Computed values

alpha-niobium dioxide in I41/a, no. 88, B interstitial defect by DFT (r2SCAN) (remark: this charge state isn't settled) => nearest-neighbour B–O distance, charge state +7 1.49 Å, nearest-neighbour B–O distance, charge state +5 1.47 Å, nearest-neighbour B–O distance, charge state +3 1.47 Å, nearest-neighbour B–O distance, charge state +2 1.47 Å